Calculated properties

At the PET-OMat-S (machine-learned potential) level, In4Ga3P6As (Cm) shows a ΔEf of -0.3 eV/atom.

According to DFT (r2SCAN), Co3Mo3Nb2 (Amm2) (remark: doubtful: it includes the strain energy of another functional's geometry) has a ΔEf of 0.3 eV/atom.

According to DFT-PBEsol, Cu3Se2 (P-42_1m) has a ΔEf of -0.1 eV/atom. In experiments on it, the formation enthalpy is -96.8 kJ/mol (298.15 K, mean of direct synthesis calorimetry and electrochemical cell results).

According to DFT-PBEsol, TaSi2C2Sn (Imm2) has a ΔEf of 0.3 eV/atom.

At the PET-OMat-S (machine-learned potential) level, an atomically thin sheet of AlInSTe2 shows a ΔEf of -0.4 eV/atom.

At the DFT-PBE level, MnCuSeTe (Cm) (remark: doubtful: it includes the strain energy of another functional's geometry) shows a ΔEf of -0.2 eV/atom.

According to DFT-PBE, ordered Ta0.5Nb0.5P (Imm2) has a ΔEf of -1.0 eV/atom.

At the DFT (r2SCAN) level, NbVCN (P-6m2) (remark: doubtful: it includes the strain energy of another functional's geometry) shows a ΔEf of -0.8 eV/atom.